Computed values

Within LAK on r2SCAN geometries, a Zn atom (bonded to 5 O at 1.98 to 2.29 Å) in amorphous gallium zinc oxide with an atomic Ga:Zn ratio of 1:5 (quenched sample no. 6, free of defects) (remark: such values missed their lab check; a learned potential made the glass) is found to have a QCC C_Q for Zn-67 of 16.3 MHz.
Within HSE06 on r2SCAN geometries, a Zn atom (bonded to 4 O and 1 H; to 4 O without the defect; 1.68 Å from the defect) at interstitial H (charge -1; as H on metal; nearest metals Zn at 1.6 Å, Zn at 1.7 Å, Zn at 2.8 Å, Zn at 3.1 Å and Zn at 3.2 Å) in amorphous In-Zn oxide (In:Zn = 1:3) (remark: such values missed their lab check; a learned potential made the glass; usually not the lowest form at this charge; includes a lasting rearrangement of the glass) is found to have a QCC C_Q for Zn-67 of 18.2 MHz.